Computed values

Y2Ta2C3 (C2/m), (001) surface, 16.3 Å film | r2SCAN meta-GGA | surface energy 1.9 J/m2
(100) Y4InSe3 surface (I4/mmm), 5.8 Å slab | HSE06 hybrid DFT (remark: doubtful: it includes the strain energy of another functional's geometry) | surface energy 0.6 J/m2
niobium diphosphide (NbP2) (C2/m), (110) facet, 9.0 Å slab | HSE06 hybrid DFT (remark: doubtful: it includes the strain energy of another functional's geometry) | surface energy 1.8 J/m2
(110) Mg2PdBi surface (P4/mmm), 4.6 Å slab | DFT (PBEsol) | surface energy 0.8 J/m2
(110) Pd2InGa surface (P4/mmm), 10.9 Å slab | r2SCAN meta-GGA | surface energy 0.9 J/m2
Cu2HfSSe2 (C2/m), (001) surface, 19.9 Å film | HSE06 hybrid DFT | surface energy 0.3 J/m2
Mg5La2Y (I4/mmm), (110) surface, 10.3 Å film | HSE06 hybrid DFT (remark: doubtful: it includes the strain energy of another functional's geometry) | surface energy 0.9 J/m2
(110) Sr2PdAg surface (P4/mmm), 10.6 Å slab | DFT (PBEsol) | surface energy 0.6 J/m2
(0001) Ta3S4 surface (P63/m), 8.3 Å slab | PET-OMat-S (machine-learned potential) | surface energy 1.0 J/m2
(010) Sr2Ag surface (C2/m), 8.6 Å slab | DFT (PBEsol) | surface energy 0.5 J/m2
(110) ScHfIr2 surface (P4/mmm), 8.8 Å slab | r2SCAN+SOC (remark: doubtful: it includes the strain energy of another functional's geometry) | surface energy 2.0 J/m2
Sc3Ir2Cu (Cmmm), (100) surface, 6.8 Å film | DFT-LDA (remark: doubtful: it includes the strain energy of another functional's geometry) | surface energy 2.0 J/m2
(001) LaPdSn2 surface (Cmcm), 9.3 Å slab | r2SCAN+SOC (remark: doubtful: it includes the strain energy of another functional's geometry) | surface energy 0.8 J/m2
(100) TaMo3 surface (C2/m), 7.9 Å slab | optB88-vdW (remark: doubtful: it includes the strain energy of another functional's geometry) | surface energy 3.5 J/m2
(0001) Pt8Ag surface (P-31m), 20.4 Å slab | DFT-LDA (remark: doubtful: it includes the strain energy of another functional's geometry) | surface energy 2.0 J/m2
(10-10) CaSb surface (P63/mmc), 8.2 Å slab | DFT (PBEsol) (remark: doubtful: the cells may differ in a second way, such as a distortion that only some of them made, so their differences needn't come from the stated change) | surface energy 0.5 J/m2